Calculated properties

When PbSiPAs in R3m is calculated with MACE-MPA-0+D3(BJ) (machine-learned potential), the enthalpy of formation is 0.10 eV/atom.